First-principles data

Crystal	Space group	System	Functional	Remark	Result
AlN (aluminium nitride)	-	Hᵢ-Be_{Al} pair, charge 0, atom: N with 1 Be at 1.72 Å and 3 Al at 1.89 Å, 1.7 Å from the defect	HSE06 ΔSCF on r²SCAN geometries	such values missed their lab check	ΔE_B(N 1s) relative to the perfect crystal -0.20 eV
Si (001) (2×1 phase, H-capped elsewhere)	-	band of the antisymmetric Ge-H stretch of GeH3 bonded to Ge (2 modes per cell) at the reacting site after the step Ge2H6(g) → Ge2H5* + H* (at the two atoms of one dimer (bare Si and bare Ge)), in-plane cell area of 2.4 nm²	DFT-PBEsol	not checked against measurements; the product may have lower forms	IR intensity per cell with the field normal to the surface 67 km/mol
bare ZrN(100) surface	-	ordered monolayer of the carboxylic acid C13H26O2 (R-COOH → RCOO* + ½ H2, R = dodecyl), coverage 3.18 molecules nm⁻², 1 per surface cell	optB88-vdW on rev-vdW-DF2 geometries	not checked against measurements	reaction energy per molecule relative to the uncoated surface and gas-phase molecules (negative = favorable) -4.35 eV
hydrogen abstraction from CH₃OH* by acac*, yielding CH₃O* and Hacac*, on Rh(100)	-	Hacac: acetylacetone (enol), acac: acetylacetonate	r²SCAN+rVV10//rev-vdW-DF2	not checked against measurements	energy change of the surface reaction, each species adsorbed on its own -0.46 eV
Ti at the Sc site of the Σ11 (113) symmetric tilt grain boundary about [11̄0] in L1₂ Al₃Sc	-	1.81 solutes per nm² of boundary	LAK + Landauer transport	the same calculation in r2SCAN missed its lab check on pure metals' clean boundaries; may not be converged	added area-specific resistance vs. the undoped boundary -0.070 fΩ m²; AR 1.70 fΩ m²; ⟨R⟩, average electron reflection probability 49.3 %; Landauer G/A 0.2893 ×10¹⁵ S/m²
(2×2) phase of fcc-site O on Pt(111) at 1/4 ML coverage	-	C atom (in C8H10O2Ru; bonded to 3 C and Ru; one of 2 alike) of the adsorbed product of the step Ru(dmbd)(CO)3 → Ru(dmbd)(CO)2* + CO* (dmbd = 2,3-dimethylbutadiene), at a coverage of 0.94/nm²	RPBE ΔSCF on r²SCAN+rVV10 geometries	not checked against measurements; the program warned about the relaxation's electronic state; the product may have lower forms	core-level C 1s binding-energy shift (relative to C bonded to 3 C and Ru in gaseous Ru(dmbd)(CO)3, after adding the adsorbate-free surface's work function) -0.62 eV
GaAs (gallium monoarsenide)	-	substitutional vanadium on the gallium site, charge 0, spin 1, about Td symmetry, nucleus: As with 4 Ga at 2.45 to 2.46 Å, 6.18 Å from the atom with the most spin, mean of 12 alike	DFT-HSE06	the isotropic part lacks core polarization; in a test radical the isotropic part was over 25% off the all-electron value	arsenic-75 hyperfine tensor eigenvalue with the smallest absolute value -0.77 MHz; principal HFCC A(⁷⁵As), intermediate in magnitude -0.80 MHz; ⁷⁵As hyperfine principal component A_zz (largest in magnitude) -2.66 MHz
H_i in the interface region of HfO₂ on In-terminated InAs(001)	-	1.8 Å into the InAs from interface 1, the upper cation-terminated (001) face of InAs against HfO2, bonded to 1 O at charge +1, bonded to 1 In at charge -1, Fermi level at the VBM of InAs, against H2 molecules	HISS	one site in one model; its depth differs with its charge; not checked against measurements	formation energy (q = +1) -1.11 eV
OH-terminated m-ZrO₂(1̄11) (4.5 bridging OH nm⁻²)	-	surface Zr atom (bonded to 6 O, and to O of the adsorbate; 1.3 Å below the adsorbate-free surface's top heavy atom) beside reacted dicobalt hexacarbonyl tert-butylacetylene (rearranged), at a coverage of 0.75/nm²	PBEsol ΔSCF on r²SCAN+rVV10 geometries	its lab check passed, but had no case like this; its calibration, in a metal, may not carry over; other products may be lower; less sure for a transition metal in a compound	Zr 3d5/2 binding energy (referenced to the vacuum level of the adsorbate-free surface, calibrated to one measured line) 185.88 eV
reaction SiH3CH3* → CH3* + SiH3* on Si-terminated PtSi(011) (axes b < a < c) precovered with 5.1 F per nm²	-	in-plane cell area 1.58 nm²	RPBE//rev-vdW-DF2	not checked against measurements; it may split as it lands; the surface itself rearranges; the layer rearranges into a higher form than its reference, and a lower one may exist	energy change of the surface reaction, each species adsorbed on its own 0.32 eV
zircon (ZrSiO₄)	-	Agᵢ defect	DD-RSH-CAM	a lower state may be missing; the carriers may be the host's own; less sure for a partly filled d or f shell; this method missed its lab check	ε(2+/3+) − E_v 0.91 eV; E_c − ε(2+/3+) 7.09 eV; ε(+/2+) − E_v 2.14 eV; E_c − ε(+/2+) 5.86 eV
gaseous AlH2(NHtBu)	-	name: (tert-butylamido)dihydridoaluminium	binary-encounter-Bethe (BEB) theory on G0W0 levels//ωB97X-D3(BJ)	not checked against measurements	σ_ion (total, electron impact, 70 eV) 18.1 Å²; σ_ion (total, electron impact, 100 eV) 17.4 Å²; σ_ion (total, electron impact, 200 eV) 13.5 Å²; σ_ion (total, electron impact, 500 eV) 7.78 Å²; σ_ion (total, electron impact, 1000 eV) 4.68 Å²
VN (vanadium(III) nitride)	P6̄m2	Sn in solid solution, rich limits from the elemental reference phases or the onset of spontaneous vacancy formation, neglecting secondary compound phases	DFT-r2SCAN	this method missed its lab check; this route is in doubt	equilibrium activation energy for diffusion by the V vacancy mechanism, relative to its most stable site (V-rich limit) 6.55 eV; equilibrium activation energy for diffusion by the N vacancy mechanism, relative to its most stable site (V-rich limit) 7.53 eV; equilibrium activation energy for diffusion by the V vacancy mechanism, relative to its most stable site (N-rich limit) 3.84 eV; equilibrium activation energy for diffusion by the N vacancy mechanism, relative to its most stable site (N-rich limit) 15.66 eV
4H-carborundum	-	Si_{C}-Mg_{Si} pair, Si at the h site, C at the k site, total moment 1 μB for q = +1 and 0 μB for q = 0, metastable geometry for q = 0	r²SCAN + one-dimensional multiphonon theory with HSE06 coupling	it has rearranged away from the named sites; one charge is never the lowest (negative U); other routes probably dominate; such values missed their lab check badly, and real capture can be far faster	direct multiphonon electron capture cross-section at 300 K, charge state +1 2.8e-22 cm²
a Ge vacancy near the interface of pseudomorphic Ge on Si(001)	-	0.7 Å into the Ge from interface 1, at a site bonded to 2 Ge + 2 Si	DFT-HSE06	one site in one model; this method missed its lab check	charge transition level above the Ge VBM for -1 → -2, at the fixed geometry of the initial charge state 0.33 eV; ionic relaxation energy in charge state -2 after a vertical transition from charge state -1 0.13 eV; charge transition level above the Ge VBM for -2 → -1, at the fixed geometry of the initial charge state 0.06 eV; ionic relaxation energy in charge state -1 after a vertical transition from charge state -2 0.15 eV; 1D configuration coordinate offset ΔQ, charge states -1/-2 3.4 amu^½ Å
reaction Zr(CH3)2Cp2(g) + 2 SiH3CH3(g) → ZrSi2(s) + CpH(g) + 9/2 C2H4(g) + 2 H2(g)	-	-	rev-vdW-DF2	this method missed its lab check, putting depositions too far uphill	electronic energy of reaction 2.78 eV; ΔG_rxn (200 °C, each gas at 1 bar) -0.20 eV; ΔG_rxn (300 °C, each gas at 1 bar) -0.79 eV; ΔG_rxn (400 °C, each gas at 1 bar) -1.39 eV